MoOCl4 on α-quartz SiO2(0001) with 9.7 geminal silanols per nm² (intact molecule, surface coverage 0.70 nm^-2) was studied in ωB97M-V//r2SCAN+rVV10 (remark: the same calculation in r2SCAN+rVV10 missed its lab check), where its adsorption energy (negative if bound) equals -0.84 eV.